First-principles data

Calculations on a (100)-oriented surface of MgPb$_{4}$Se$_{5}$ (magnesium lead selenide) [C2/m] (6.1 Å film) with r2SCAN yield a CBM depth below vacuum of 3.38 eV.

With r2SCAN, we obtain for a (100)-oriented slab of AgZn$_{2}$GaS$_{4}$ (silver zinc gallium sulfide) (about 11 Å thick ({110} on the underlying tetragonal axes), with O for the outermost S) a CBM depth below vacuum of 4.42 eV.

Calculations on the (001) ordered PbSe$_{0.5}$Te$_{0.5}$ surface [P4/nmm] (12.6 Å film) with HSE12 yield a CBM depth below vacuum of 3.53 eV.

Calculations on the (100) ordered Mg$_{0.4}$Hg$_{0.2}$Zn$_{0.4}$Te surface [Imm2] (6.7 Å film) with PBEsol yield a CBM depth below vacuum of 3.58 eV.

Calculations on the (100) MgLaNO surface [Pca2$_{1}$] (14.2 Å film) with PBEsol yield a CBM depth below vacuum of 1.99 eV.

With r2SCAN, we obtain for the (101) α-CuAlBr$_{4}$ surface (15.0 Å film) a CBM depth below vacuum of 2.94 eV.

With r2SCAN, we obtain for the (100) ordered Sn$_{0.5}$Ge$_{0.5}$Te surface [Fdd2] (10.8 Å film) a CBM depth below vacuum of 4.38 eV.

Calculations on a (11$\bar{2}$0)-oriented surface of Tl$_{2}$MnSnCl$_{6}$ (thallium manganese tin chloride) [R$\bar{3}$] (11.1 Å film) with LDA (remark: not the ground state) yield a CBM depth below vacuum of 4.00 eV.

With HSE06, we obtain for the (11$\bar{2}$0) ordered MgS$_{0.5}$Te$_{0.5}$ surface [R3m] (6.4 Å film) a CBM depth below vacuum of 2.91 eV.

With HSE06, we obtain for a (100)-oriented surface of Cs$_{3}$ReO$_{4}$ (cesium rhenium oxide) [I$\bar{4}$2m] (13.4 Å film) a CBM depth below vacuum of 1.44 eV.

Measurements on Ta2O5 (phase not stated) find an electron affinity of 3.3 eV. With r2SCAN-L, we obtain for the (001) B-Ta$_{2}$O$_{5}$ surface (8.1 Å film) a CBM depth below vacuum of 5.14 eV.

Calculations on the (100) surface of In2Al3P2As3 [C2] (9.1 Å film) with vdW-DF yield a CBM depth below vacuum of 3.33 eV.

With HSE06, we obtain for the (010) CuBSSe surface [Cc] (7.2 Å film) a CBM depth below vacuum of 3.60 eV.

With LDA, we obtain for the (010) In$_{5}$N$_{2}$P$_{3}$ surface [Cm] (7.8 Å film) a CBM depth below vacuum of 4.64 eV.

With r2SCAN+rVV10, we obtain for a vanadium-for-W substitution (next to 5 S and 1 Te) in a sheet of ordered WS$_{1.5}$Te$_{0.5}$ (1 in 12) (remark: doubtful) a CBM depth below vacuum of 5.71 eV.

Calculations on the (010) ordered Mg$_{0.2}$Cd$_{0.8}$Se$_{0.4}$Te$_{0.6}$ surface [Cm] (4.5 Å film) with PBEsol yield a CBM depth below vacuum of 3.52 eV.

With r2SCAN, we obtain for a (11$\bar{2}$0)-oriented surface of HgSnS (mercury tin sulfide) [P3m1] (3.9 Å film) a CBM depth below vacuum of 3.63 eV.

Calculations on the (11$\bar{2}$0) ordered In$_{0.5}$Ga$_{0.5}$As$_{0.25}$Sb$_{0.75}$ surface [P3m1] (6.6 Å film) with HSE06 yield a CBM depth below vacuum of 4.18 eV.

Calculations on a 2D sheet of NbO$_{2}$I [Pnma] (2 layers) with TASK yield a CBM depth below vacuum of 4.60 eV.

Calculations on a (111)-oriented surface of Sc$_{2}$CrH$_{6}$ (scandium chromium hydride) [Fm$\bar{3}$m] (3.7 Å film) with r2SCAN yield a CBM depth below vacuum of 2.27 eV.

Calculations on the (11$\bar{2}$0) LaSeF surface [P6$_{3}$/mmc] (6.3 Å film) with LDA yield a CBM depth below vacuum of 3.03 eV.

With HSE06, we obtain for the (100) AgZnPO$_{4}$ surface [I$\bar{4}$] (5.1 Å film) a CBM depth below vacuum of 3.93 eV.

Calculations on a 2D sheet of Hf$_{3}$SnS$_{8}$ (hafnium tin sulfide) [P2/m] (1 layer) with HISS yield a CBM depth below vacuum of 5.43 eV.

With r2SCAN, we obtain for a (010)-oriented surface of Rb$_{2}$AgNbS$_{4}$ (rubidium silver niobium sulfide) [Fddd] (6.8 Å film) a CBM depth below vacuum of 2.56 eV.